Calculated properties

Compound, System, Method, Remark, Change in adsorption energy from the clean surface (positive if weaker) [eV]
Ru(chd) adsorbed on Ru(0001) precovered with 1.9 C6H6 per nm², "1.59 nm² cell, chd: 1,3-cyclohexadiene", rev-vdW-DF2, this method missed its lab check on clean surfaces; the clean surface's cell may differ in width, 0.39
MoCp(CO)2(NO) adsorbed on Mo(110) precovered with 11.4 H per nm², 1.75 nm² cell, RPBE//rev-vdW-DF2, the same calculation in rev-vdW-DF2 missed its lab check on clean surfaces; an adsorbed state may be short-lived; it may split as it lands, 0.92